Computed values

With r2SCAN+rVV10, we obtain for rock salt AlN with Sr on 8.33% of the cation sites and Ge on 8.33% of the cation sites (stress-free, one quasi-random Al40Sr4Ge4N48 cell) (remark: not checked against measurements) an a-axis lattice parameter of 4.179 Å.
With DFT (PBEsol), we obtain for wurtzite AlN co-doped with Zn (16.7% of cation sites) and Ti (16.7% of cation sites) ((0001) film under -1% biaxial strain, one quasirandom Al32Zn8Ti8N48 supercell, lowest of the unconstrained polarization-reversal paths found, 48 f.u. reversed) (remark: not checked against measurements) a polarisation switching barrier of 83.2 meV per formula unit.
Calculations on an In atom (in CH3In; bonded to C, and to C and Si of the surface) of reacted InMe3 (split into CH3In (on C and Si), CH3 (on Si) and CH3 (on C)) on bare 4H-SiC(11-20) (coverage 0.93 per nm²) with PBEsol ΔSCF on r2SCAN+rVV10 geometries (remark: not checked against measurements; other products may be lower) yield an In 3d5/2 binding energy shift relative to In bonded to 3 C in gas-phase trimethylindium of -1.04 eV.
Calculations on [Co(C2H3O2)(OH)(H2O)4]⁺ in aqueous solution (octahedral, singlet, ligand bound by 1 carboxyl O; ligand, in any protonation state: acetate) with ωB97M-V/SMD//B3LYP-D4 with no outer waters yield an energy of the highest occupied molecular orbital of -10.484 eV, a lowest unoccupied molecular orbital (LUMO) energy (state may be diffuse) of -0.290 eV, an implicit-solvent free energy of solvation of -330.8 kJ/mol and a dipole moment about the center of mass of 8.55 D.
With hybrid DFT (HSE06), we obtain for interstitial vanadium diffusion in CuAu-I ordered InGaAs2 (P-4m2, tetragonal) (an ordered alloy, path: the lowest for long-range travel within one plane, charge +2) (remark: an unconfirmed saddle; not checked against measurements) an E_m of 1.08 eV, a migration volume (positive if pressure raises the barrier) of 12.9 Å^3, a slope of migration energy vs. tensile biaxial strain in the (001) plane of -39 meV/%, a lower limit over orientations of the change in hopping barrier per unit tensile strain, uniaxially stressed along [100] of the tetragonal cell of -23 meV/% and a (∂E_m/∂ε)_max over orientations, uniaxial stress along [100] in the tetragonal setting, tension positive of -16 meV/%.
With hybrid DFT (HSE06), we obtain for a pair made of a sulfur-on-oxygen substitution and an oxygen-site vacancy in monoclinic hafnium oxide (P21/c, monoclinic) (3-fold Hf-coordinated O site (mean distance 2.08 Å) and 3-fold Hf-coordinated O site (mean distance 2.08 Å), total magnetic moment 0 μB for q = 0 and 1 μB for q = -1, metastable configuration for q = 0) (remark: one charge is never the lowest (negative U)) a transition level ε(0/-) measured from the VBM of 5.34 eV and a transition level ε(0/-) measured down from the CBM of 0.38 eV.
Calculations on the etch step (*O)3Si(OH) + HF(g) + NH3(g) → (*O)2SiF(OH) + *OH + NH3(g) (HF breaking the Si-O back bond, with NH3 as the proton's relay) on α-cristobalite SiO2(101) with 4.9 single silanols per nm² (1.63 nm² cell) with rev-vdW-DF2//r2SCAN+rVV10 (remark: r2SCAN+rVV10 missed its lab check on barriers; a barrierless path may exist; a higher saddle may lie on the way; other bonds change too; the saddle covers only a later part of the step) yield an intrinsic barrier from the adsorbed state of 1.29 eV.
With PBE0-D3(BJ)/SMD//B3LYP-D4, we obtain for water attack on the SiN_x model cluster Si(NH2)3-NH2 in the aqueous phase with rupture of the Si–N bond (no further explicit waters, etchant at 1 mol/L, an alternative to the lowest path found, associative path) (remark: this method missed its lab check; ωB97M-V's Si-N barriers are far below those from measured etch rates) a Δ‡G at 25 °C (greatest increase from the reactants or any preceding local minimum) of 97.7 kJ/mol.
With HISS, we obtain for Ag on Si's site in zinc-blende SiGe (F-43m) (an ordered alloy, net spin 2 μB at charge +1 and 1 μB at charge 0) (remark: the spin is unsure; this method missed its lab check) a transition level ε(+/0) measured from the VBM of 0.25 eV and a transition level ε(+/0) measured down from the CBM of 1.10 eV.
With PBEsol on rescaled r2SCAN geometries, we obtain for the chlorine interstitial in Ti (titanium) (P63/mmc, hexagonal) (p(Cl2) = 1 bar, compound formation neglected) (remark: not checked against measurements; beyond the dilute limit, so only a formal value) a log10 of the equilibrium concentration of dissolved Cl in atoms per host atom at 100 °C of 4.3, a log10 of the equilibrium concentration of dissolved Cl in atoms per host atom at 400 °C of 0.2 and a log10 of the equilibrium concentration of dissolved Cl in atoms per host atom at 800 °C of -1.7.
With r2SCAN with HSE06 band edges, we obtain for the argon interstitial in GaAl3P4 (gallium aluminum phosphide) (P-43m, cubic) (ordered compound, μ_i set to the pure elements) (remark: a lower state may be missing; not checked against measurements) a ΔH_f (E_F = E_VBM + E_g/2) of 5.59 eV and a most stable charge state with the Fermi level at midgap of 0.00 e.
Calculations on an overlayer of CH3CH(CH2)CH3 on Al-terminated Ni2Al3(10-11) (cell cross-section 1.21 nm^2) with optB88-vdW//rev-vdW-DF2 (remark: not checked against measurements; the surface itself rearranges; a forced packing, past saturation) yield an E_f per adsorbate at 7.4 nm⁻² (average, referenced to CH4(g) and H2(g)) of 3.76 eV.
With r2SCAN+rVV10, we obtain for a short-circuited TiN(111)/Al0.67Sc0.33N(0001)/TiN(111) capacitor with a wurtzite film and Ti-terminated electrodes (8 cation planes thick, ordered alloy with zigzag chains of the rarer cation, rock-salt TiN strained to fit the film, abrupt single-domain model, with Sc in place of all the outermost cations at its top interface, polarized away from the top interface, planes counted from the interface that the polarization points away from) (remark: not checked against measurements; the electrode is strained by up to 5.6%) a local cation–anion polar displacement normal to the interface at cation plane 7 of 0.56 Å and a local cation–anion polar displacement normal to the interface at cation plane 8 of 0.60 Å.
With DFT (PBEsol), we obtain for the band of the bend of CH bonded to two C and Cu (mixed with the bend of CH bonded to two C; the 3rd highest in wavenumber of 8 such; 2 modes per cell) at the reacting site after the step RuCp2 → Ru(C5H5)* + C5H5* on Cu(111) with no preadsorbed species (supercell cross-section 0.9 nm²) (remark: not checked against measurements; the product may have lower forms) a surface-normal component of the infrared intensity per cell of 0.0 km/mol.
With DFT (r2SCAN), we obtain for Zn on Ti's site in anatase TiO2 (I41/amd) (charge 0) (remark: such values missed their lab check; metastable, as the same atoms form a lower defect) an O 1s E_B(defective) − E_B(pristine) in the initial-state picture for an atom 1.9 Å from the defect centre of -0.25 eV, an initial-state E_B(defective) − E_B(pristine) for O 1s, averaged over 2 atoms 2.0 Å from the defect center of -0.17 eV, an O 1s E_B(defective) − E_B(pristine) in the initial-state picture for an atom 2.1 Å from the defect centre of -0.07 eV, an O 1s E_B(defective) − E_B(pristine) in the initial-state picture for an atom 2.2 Å from the defect centre of -0.38 eV, an O 1s E_B(defective) − E_B(pristine) in the initial-state picture for an atom 2.6 Å from the defect centre of 2.20 eV and an initial-state E_B(defective) − E_B(pristine) for O 1s, averaged over 2 atoms 3.8 Å from the defect center of -0.01 eV.
Calculations on solid Os(C10H22N2)O2 (C10H22N2 has SMILES CC(C)(C)[N-]CC[N-]C(C)(C)C) (molecular crystal, space group Pbcn, 4 formula units per primitive cell) with r2SCAN-D4//rev-vdW-DF2 (remark: the same calculation in rev-vdW-DF2 missed its lab check on differences between like compounds; melting and decomposition are ignored; this method overstates metal-organics' vapor pressures, on average over tenfold) yield a log10(p_vap/Pa) at 25 °C of -2.1, a log10(p_vap/Pa) at 100 °C of 1.6, a log10(p_vap/Pa) at 150 °C of 3.3, a log10(p_vap/Pa) at 200 °C of 4.6 and a sublimation point at 1 Torr of 388 K.
With r2SCAN+rVV10, we obtain for a free-standing (0001) film of 7 cation layers cut from wurtzite (P63mc) GaN (2×2 cell, with 3 × (OH⁻ added on the positive face and H⁺ added on the negative face), doped with 1 In for Ga per 35 Å² cell, dopants in the middle layers) (remark: not checked against measurements; sensitive to the arrangement of H; its sign can depend on which middle layer the dopants took) a doping-induced change in the vacuum level difference (positive polar surface minus negative polar surface) of -0.11 eV.
With r2SCAN+rVV10, we obtain for tetragonal (P42/nmc) Hf0.5Zr0.5O2 with La on 9.38% of the cation sites and P on 9.38% of the cation sites (stress-free, one quasi-random Hf13Zr13La3P3O64 cell) (remark: the tetragonal cell is distorted, and is tetragonal only on average) a ρ of 7.591 g/cm³ and an effective polar optical phonon frequency of 241 cm-1.
Calculations on cyclo[C(CH2CH3)(SiH3)CHCHCHCH]* dissociating to (EtCp)* + SiH3* on the nickel/silicon-terminated NiSi(010) surface (axes b < a < c) with harmonic transition-state theory on rev-vdW-DF2 (remark: this method missed its lab check on barriers; a pose with a barely broken bond is lower) yield a base-10 logarithm of the per-site reverse rate constant in s⁻¹ at 300 °C and unit coverages of -0.2.
With RPBE on rescaled rev-vdW-DF2 geometries, we obtain for Rh in place of one Ti atom 0.6 Å below the Si/Ti-terminated C54-TiSi2(131) surface (axes a < b < c) (remark: the same calculation in rev-vdW-DF2 missed its lab check on pure metals) an E_sub (Rh replacing Ti, solid Rh and Ti as references) of -0.38 eV and a segregation energy E_seg with respect to the same type of site at a depth of 4.6 Å (negative if this site is favoured) of -0.66 eV.
Calculations on a free-standing 1.3 nm diameter [001] nanowire of HfSi2 (Cmcm) (30 atoms per repeat, as Hf10Si20) with DFT (r2SCAN) (remark: not checked against measurements) yield an E − E_bulk per atom at 0 K of 0.578 eV atom⁻¹ and an energy relative to bulk, normalised to the nominal surface area (T = 0 K) of 1.87 J/m².
Calculations on the reaction Si-Si + HCl → Si-Cl + H-Si of one molecule with one Si-Si bond in SiOₓ (amorphous, x = 1.75, cell formula Si40O70) (minimum over the sampled bonds of this type) with r2SCAN+rVV10 (remark: barely checked against measurements; the glass is a bond-switching model; probably about 0.2 eV too low, to judge by coupled cluster on molecules) yield a relative TS energy ΔE_TS (w.r.t. the gas-phase reactant and guest-free glass) of 0.92 eV.
Calculations on the recoil ejection of H from the surface of HCl-treated Si(110) (starting termination of one H per top Si, uptake of 4.8 HCl per nm²) (H coordinated to 1 Si of the surface, topmost atom 0.81 Å higher, H kicked straight out along the normal, lateral cell area 1.25 nm², 0 K) with DFT (r2SCAN) yield a H–Si internuclear separation for the bond holding it to the surface before the recoil is applied of 1.48 Å and an initial Bader charge of the H recoil atom of -0.62 e.
Calculations on the aqueous oxidation of the Si-Ge bond of Si(OH)3-Ge(GeH3)3 (a cluster model of SiGe) by peracetic acid (3 further explicit waters, etchant at 1 mol/L, multistep oxidation) with r2SCAN-D4/SMD//B3LYP-D4 (remark: this method missed its lab check) yield a reactant-complex free energy at 25 °C, referenced to the free reactants of 12.8 kJ/mol, a ΔG‡(TS1) vs. separated reactants (Si–O formation + H transfer, 25 °C) of 56.8 kJ/mol, a Gibbs energy change from the separated reactants to the first intermediate (adduct) at 25 °C of 47.0 kJ/mol, a relative Gibbs energy of the adduct INT2 (25 °C, separated reactants as zero) of 30.5 kJ/mol, a ΔG_TS3 (relative to separated reactants, Ge-O formation, Si-Ge cleavage, O-O cleavage, H transfer, T = 25 °C) of 28.7 kJ/mol and a relative Gibbs energy of the post-reaction complex (25 °C, separated reactants as zero) of -440.2 kJ/mol.